{"compound": "molybdenum silicide (Mo3Si)", "space_group": "Pm-3n", "system": "randomly distributed Si vacancies, Si-site fraction 12%, overall site fraction 3.1/100, no phonons, direction-averaged", "method": "LDA + Kubo-Greenwood on PBEsol geometries", "remark": "not checked against measurements; the extrapolation to zero broadening is over 20% unsure", "residual resistivity ρ0 [uOhm cm]": 27.4, "residual electrical resistivity normalized by defect concentration [μΩ cm per % of sites]": 8.8}
{"compound": "NiSi with an amorphous structure", "system": "melt-quenched, frozen ions", "method": "r2SCAN + Kubo-Greenwood on PBEsol geometries", "remark": "this method missed its lab check on glasses; a learned potential made the glass", "residual resistivity ρ0 [uOhm cm]": 171}
{"compound": "Ru", "space_group": "P6_3/mmc", "system": "random distribution of interstitial oxygen, defect-to-lattice-site ratio 12.0:100, frozen ions, orientationally averaged", "method": "LDA + Kubo-Greenwood on PBEsol geometries", "remark": "not checked against measurements", "residual resistivity ρ0 [uOhm cm]": 76.3, "residual electrical resistivity normalized by defect concentration [μΩ cm per % of sites]": 6.4}
{"compound": "intermetallic CuAl2", "space_group": "I4/mcm", "system": "anti-site disordering, S_LRO = 0.51, versus 1 for the ordered crystal and 0 for random site occupancy, static ions, orientational average", "method": "PBEsol + Kubo-Greenwood", "remark": "not checked against measurements; the lattice partly rebuilt itself on relaxing; a cell changed shape, which a film might not allow", "residual resistivity ρ0 [uOhm cm]": 35.1}
{"compound": "ZrSi", "space_group": "Cmcm", "system": "antisite disorder, long-range order parameter 0.75, where 1 is ordered and 0 random, atoms at rest, averaged over directions", "method": "LDA + Kubo-Greenwood on PBEsol geometries", "remark": "not checked against measurements; the lattice partly rebuilt itself on relaxing; a cell changed shape, which a film might not allow", "residual resistivity ρ0 [uOhm cm]": 178}
{"compound": "intermetallic TiAl", "space_group": "P4/mmm", "system": "random substitution of titanium by aluminum, Ti-site fraction 12%, overall site fraction 5.9/100, no phonons, direction-averaged", "method": "PBEsol + Kubo-Greenwood", "remark": "not checked against measurements", "residual resistivity ρ0 [uOhm cm]": 71.9, "residual electrical resistivity normalized by defect concentration [μΩ cm per % of sites]": 12}
{"compound": "molybdenum nitride (Mo2N)", "space_group": "I4_1/amd", "system": "random substitution of nitrogen by hydrogen, N-site fraction 19%, overall site fraction 6.2/100, no phonons, direction-averaged", "method": "LDA + Kubo-Greenwood on PBEsol geometries", "remark": "not checked against measurements; the perfect host distorts too; even the perfect host changes shape in PBEsol, so it may not keep this structure", "residual resistivity ρ0 [uOhm cm]": 55.8, "residual electrical resistivity normalized by defect concentration [μΩ cm per % of sites]": 8.9}
{"compound": "NiAl", "space_group": "Pm-3m", "system": "randomly placed interstitial H atoms, 6.1 per 100 lattice sites, atoms at rest, averaged over directions", "method": "LDA + Kubo-Greenwood on PBEsol geometries", "remark": "not checked against measurements", "residual resistivity ρ0 [uOhm cm]": 7.9, "residual electrical resistivity normalized by defect concentration [μΩ cm per % of sites]": 1.3}